According to r2SCAN ΔSCF on r2SCAN+rVV10 geometries, a C atom (in C9H24HfN3; bonded to 3 H and N; one of 3 alike) of the adsorbed product of the step Hf(NEtMe)4 → Hf(NEtMe)3* + NEtMe* on clean m-ZrO2(-111) (surface coverage 0.75 nm⁻²) (remark: not checked against measurements; the product may have lower forms) has a C 1s core-level shift relative to C bonded to 3 H and one N in gas-phase Hf(NEtMe)4 of -0.16 eV, an initial-state component of the C 1s XPS chemical shift relative to carbon bonded to 3 H and N in gaseous tetrakis(ethylmethylamido)hafnium of 0.98 eV and a C 1s core-level shift (final-state part only) vs. C bonded to 3 H and N in gas-phase tetrakis(ethylmethylamino)hafnium of -1.14 eV. According to RPBE on r2SCAN geometries, the intrinsic I1 fault on the (0001) plane in Ti [P63/mmc] (εzz = +3% (z ∥ plane normal), enthalpy at the corresponding fixed σzz) (remark: not checked against measurements) has a planar fault energy of 137 mJ/m². According to r2SCAN + harmonic transition-state theory, a Si dangling bond (back-bonded to two Ge and one O) near the HfO2/SiO2/Si0.75Ge0.25(001) interface with Si0.75Ge0.25 strained to Si (0.4 Å into the Si0.75Ge0.25 from interface 4, the lower (001) face of Si0.75Ge0.25 against SiO2, total charge 0, reaction: among the atoms of Si-H + HCl, a step that breaks Si-H, O-H and Hf-Cl and forms Si-Cl and H-H) (remark: one path at one site in one model; a more direct path may be much lower; the products have a lower arrangement; only H's modes are counted, with one too many at the saddle; no tunnelling; not checked against measurements) has a kinetic isotope effect on the reverse rate constant, kH/kD, at 125 °C of 1.1 and a kinetic isotope effect on the reverse rate constant, kH/kD, at 400 °C of 1.0. According to LAK on r2SCAN geometries, an O atom (bonded to 2 In and 2 Ga at 1.99 to 2.24 Å) in InGaZnO4 quenched into the amorphous state at 3 K ps⁻¹ (defect-free quenched configuration #8) (remark: such values missed their lab check; a learned potential made the glass; the sign means little, as η is near 1) has a ¹⁷O quadrupole coupling constant (C_Q) of 1.87 MHz. According to transition-state theory on r2SCAN+rVV10, the reaction [C6H13S]* + Hf(NMe2)4 → NMe2* + [C6H13S]Hf(NMe2)3 (Hf(NMe2)4 = tetrakis(dimethylamido)hafnium) at a full inhibitor layer of hexanethiol (bound by HexSH → C6H13S* + ½ H2; 6.1 per nm²) on bare W(110) surface (in-plane cell area 1.48 nm², pressure of the gas 10 Pa) (remark: not checked against measurements; from a constrained structure, not a true saddle; with estimated vibrations) has a log10 A (s⁻¹), reaction from the adsorbed state, 250 °C of 8.5 and a decadic logarithm of the rate coefficient in s⁻¹ for reaction out of the adsorbed state at 250 °C of -99.1. According to PBEsol, Mg-doped m-Hf0.5Zr0.5O2 (P21/c), 3.12 cat% Mg, with 1.56% compensating O vacancies (on a (111) polar-phase template at 0% epitaxial strain, in its own energetically favored orientation, one Zr16Hf15MgO63 quasirandom configuration) (remark: not checked against measurements; the monoclinic phase is strongly distorted) has an average clamped static dielectric constant of 26.2, an εzz(0) at fixed strain, z along the film normal, long axis ≈55° and twofold axis ≈55° from z, z within its acute angle of 22.3, an average high-frequency dielectric constant ε∞ of 5.05, a smallest principal static relative permittivity, strain-clamped of 17.2, a median principal value of the static relative permittivity tensor, constant strain of 23.9 and a largest eigenvalue of the static dielectric tensor at fixed strain of 37.5. At the B2GP-PLYP-D3(BJ)//ωB97X-D3(BJ) level, the gas-phase dissociation SiMe(NH2) → Si(NH2) + CH3 (remark: not checked against measurements) shows a bond dissociation energy D_0 of 3.02 eV. At the r2SCAN on HSE06 geometries level, a complex of an oxygen interstitial and a nitrogen-on-carbon substitution in 4H-SiC (4H polytype, charge 0, spin 1/2, on the quasi-cubic site of C, about Cs symmetry, nucleus: N with 4 Si at 1.81 to 1.95 Å, part of the defect, 1.95 Å from the atom with the most spin) (remark: this charge is never the stable one; in a test radical the isotropic part was over 25% off the all-electron value) shows a ¹⁴N isotropic hyperfine coupling constant of 53.4 MHz and a ¹⁴N dipolar HFCC A_dip (A∥ = A_iso + 2A_dip) of 1.67 MHz. According to harmonic transition-state theory on r2SCAN+rVV10//rev-vdW-DF2, Al(CH3CH(CH2)CH3)3F* + RuF4* → Al(CH3CH(CH2)CH3)2F* + Ru(CH3CH(CH2)CH3)F4* on the Al-terminated RuAl(100) surface (remark: the same calculation in rev-vdW-DF2 missed its lab check on barriers; the barrier may be too low, as DFT didn't follow the whole path) has a log₁₀(k1/s⁻¹), forward step, per site with θ = 1 for each adsorbed reactant, T = 200 °C of 1.0, a log₁₀(k1/s⁻¹), forward step, per site with θ = 1 for each adsorbed reactant, T = 300 °C of 3.0, a log₁₀(k1/s⁻¹), forward step, per site with θ = 1 for each adsorbed reactant, T = 400 °C of 4.4 and a log10 of the reverse rate constant in s⁻¹ at 300 °C, per site at unit coverages of 3.2. At the harmonic transition-state theory on optB88-vdW//rev-vdW-DF2 level, breakdown of SiCl(CH3)2 already adsorbed on ruthenium (0001) into SiClCH3* and CH3* (remark: the same calculation in rev-vdW-DF2 missed its lab check on barriers) shows a log10 of the forward rate constant in s⁻¹ at 200 °C of 8.4, a log10 of the forward rate constant in s⁻¹ at 300 °C of 9.0, a log10 of the forward rate constant in s⁻¹ at 400 °C of 9.5 and a log10 of the reverse rate constant in s⁻¹ at 300 °C, per site at unit coverages of 6.2. According to HSE06 on r2SCAN+rVV10 geometries, a free-standing (101) slab of polar orthorhombic (Pca21) HfO2 with 8 cation layers (polar axis along c, under -1.5% biaxial strain, clean surfaces labeled by the as-cut polarization) (remark: not checked against measurements) has an E_rel of the parent bulk at equal strain (ref. unstrained bulk m-phase, P21/c) of 95.0 meV per cation. According to r2SCAN-D4//ωB97X-D3(BJ), the reactant complex of the gas-phase silylation AlH(CH3)2 + SiH2Cl2 → AlH(SiHCl2)(CH3) + CH4 (singlet) (remark: not checked against measurements) has a H − H(separated reactants) at 298 K of -33.2 kJ/mol. At the PBE0-D3(BJ)/SMD//B3LYP-D4 with 12 explicit outer waters level, the aqueous half-reaction [Fe(NH3)5(H2O)]³⁺ + e⁻ ⇌ [Fe(NH3)5(H2O)]²⁺ (remark: the method's mean absolute error on like measurements is 0.19 V) shows an E° vs SHE of 1.02 V. According to transition-state theory on ωB97M-V//r2SCAN+rVV10, bis(ethylcyclopentadienyl)ruthenium adsorbed on a full inhibitor layer of bis(dimethylamino)dimethylsilane (bound by SiMe2(NMe2)2 + H* → SiC4H12N* + C2H7N; 0.7 per nm²) on methylated amorphous SiO2 with 2.8 Si-CH3/nm² and 1.4 OH/nm² (model of SiOCH) (in-plane cell area 1.45 nm², pressure of the gas 10 Pa) (remark: not checked against measurements; one patch of a glass that a learned potential made; the slab may have a lower form; with estimated vibrations) has a log₁₀ of the equilibrium fractional surface coverage of the undissociated molecule at 250 °C, reactions excluded of -6.7. At the r2SCAN+rVV10 level, a rearranged form of amorphous Al2O3 with OH, after adsorbing 7.2 HCl per nm² (1.11 nm² cell) (remark: a rebuilt layer, which a real surface needn't reach; from a provisional projection; one patch of a glass that a learned potential made) shows a mean ICOHP for H-O pairs where the added H binds to 1 O of -8.77 eV and a mean H-O bond order (ICOBI) for added H bonded to 1 O of 0.71. According to r2SCAN+rVV10, the etch step (*NH)2(*O)Si(OH) + HCl(g) → (*NH)(*O)SiCl(OH) + *NH2 (HCl breaking the Si-N back bond) on amorphous Si2N2O with NH2, OH and NH surface densities of 1.7, 3.4 and 3.4 nm⁻², respectively (at the silicon atom that originally has 1.62 and 1.66 Å Si-O bonds and 1.70 and 1.73 Å Si-N bonds, losing the 1.73 Å bond, 1.18 nm² per cell) (remark: a proton is already shared or passed in the adsorbed state; one patch of a glass that a learned potential made; one site of one small amorphous model; the saddle covers only a later part of the step; the surface is metastable, as it has a lower form) has a zero-point contribution to the activation barrier measured from the adsorbed reactant of 0.07 eV. According to RPBE//rev-vdW-DF2, the reaction MoCpN(CO)2* → MoCp(CO)2* + N* on Mo(110) (remark: the saddle has no imaginary mode on a rigid slab) has a transition-state energy relative to the adsorbed reactant of 0.82 eV. At the r2SCAN level, interstitial Ca in diamond cubic Si [Fd-3m] (net spin 0 μB at charge +2 and 1 μB at charge +1) (remark: depends on the cell's size; such values missed their lab check) shows an emission FWHM at 0 K for hole capture in charge state +1 of 0.06 eV. According to scalar-relativistic r2SCAN, an isolated pair of neutral As and I atoms (lowest electronic state found, spin-unrestricted) has a Nα − Nβ at R = 0.3 Å of 2, a Nα − Nβ at R = 0.45 Å of 2, a Nα − Nβ at R = 0.5 Å of 4, a Nα − Nβ at R = 0.6 Å of 4, a Nα − Nβ at R = 0.7 Å of 2 and a Nα − Nβ at R = 0.8 Å of 2. At the LDA level, yttrium-doped ZrO2 in the polar Pca2_1 phase, Y on 6.25% of cation sites with compensating V_O on 1.56% of O sites ((111) film with εxx = εyy = +1% in the film plane, one Zr30Y2O63 SQS supercell, homogeneous reversal, former spacer layers carrying the polarization afterwards and former polar layers acting as spacers) (remark: not checked against measurements) shows an energy barrier to polarisation reversal, ΔEb of 24.7 meV per formula unit, a relative energy of the reversed state (initial state = 0, dopants not redistributed) of 15.1 meV per formula unit and a half the switched polarization along c of 47.4 μC/cm². According to LAK + Boltzmann transport with a constant mean free path, L12 LaPd3 [Pm-3m] (r2SCAN structure) (remark: not checked against measurements) has a [ρ(B) − ρ(0)]/ρ(0) (orbital, B ⊥ J, mean of three axes, Bλ = 100 T nm) of 0.17 %, a [ρ(B) − ρ(0)]/ρ(0) (orbital, B ⊥ J, mean of three axes, Bλ = 1000 T nm) of 12 %, a longitudinal orbital magnetoresistance Δρ/ρ at Bℓ = 100 T nm, averaged over three axes of 0.23 % and a longitudinal orbital magnetoresistance Δρ/ρ at Bℓ = 1000 T nm, averaged over three axes of 14 %. At the r2SCAN level, V(Ta)-mediated Mg(Ta) diffusion in alpha-Ta (path: the lowest for long-range travel) (remark: a rival form or path lies close; the same calculation in PBEsol missed its lab check) shows a volume of migration, defined as +∂Em/∂p of 0.4 Å3, a biaxial strain sensitivity of the activation energy for migration, (110) plane, tension positive, signed minimum over orientations of -58 meV/%, a rate of change of the diffusion barrier with equibiaxial tensile strain in the (110) plane, highest value over orientations of 53 meV/%, a lower limit over orientations of the slope of hopping barrier versus tensile strain, uniaxial loading along [100] of -3 meV/% and a maximum strain derivative of the migration barrier over orientations, uniaxial stress along [100] (tensile strain positive) of 2 meV/%. According to r2SCAN+rVV10, layered hexagonal (held flat) AlN with Zn on 4.17% of the cation sites and Ti on 4.17% of the cation sites (stress-free, one quasi-random Al44Zn2Ti2N48 cell) has an effective coordination number of Al of 4.7, an average length of bonds to Al of 1.946 Å, an effective coordination number of Zn of 4.7, an average length of bonds to Zn of 2.061 Å, an effective coordination number of Ti of 4.8 and an average length of bonds to Ti of 1.978 Å. According to r2SCAN ΔSCF, Nb on Ga's site in beta-Ga2O3 [C2/m] (charge +2, on the Ga site with 6 O at 1.94 to 2.07 Å, atom: O with 1 Nb at 1.90 Å and 2 Ga at 1.91 to 2.09 Å, 1.9 Å from the defect) (remark: such values missed their lab check) has an O 1s XPS chemical shift vs. the equivalent site in the defect-free crystal of 1.51 eV, an O 1s core-level binding energy shift relative to the average over O sites in the perfect crystal of 1.28 eV, an initial-state O 1s binding-energy shift with respect to the corresponding site in the pristine crystal of 1.84 eV and a core-hole screening component of the oxygen 1s XPS chemical shift vs. the same crystallographic site in the defect-free crystal of -0.33 eV.